Computed values

## SiCl adsorbed on Mo(110) precovered with 16.9 Si per nm², 1.12 nm² cell
rev-vdW-DF2 results
remark: the surface itself rearranges
net Bader charge of the adsorbate: -0.04 e
change in work function due to adsorption: 0.18 eV
top harmonic vibrational frequency of the adsorbed species: 506 cm-1